DFT results

| Formula | Case | Functional | Remark | Initial-state O 1s binding-energy shift (relative to its element's mean in the defect-free film) [eV] | Initial-state O 1s binding-energy shift (relative to the same atom without the defect) [eV] |
|---|---|---|---|---|---|
| a-In–Ga–Zn–O with cation ratio In:Ga:Zn = 2:1:3 | O atom (bonded to 2 In, 1 Ga and 1 Zn; 2.62 Å from the defect) at interstitial H (charge -1; as a hydroxyl; nearest metals Zn at 2.6 Å, Zn at 2.6 Å, In at 2.6 Å, In at 2.8 Å and In at 2.8 Å) | r2SCAN | not checked against measurements; a learned potential made the glass; it may ionize in a larger cell; metals trap two of the electrons, and in HSE06 such forms are almost never as stable as charge +1; includes a lasting rearrangement of the glass; without the cell's charged background, about 0.2 eV higher per unit of positive charge; with the core hole its sign may differ | 0.36 | -0.15 |